- TiCu3 (P63/mmc), on the lattice of TiRh3: DFT (LDA) DOS within ~0.2 eV of E_F 1.063 states/eV per atom
- NiNb4 (C2/m, monoclinic): DFT (r2SCAN) DOS within ~0.2 eV of E_F 0.919 states/eV per atom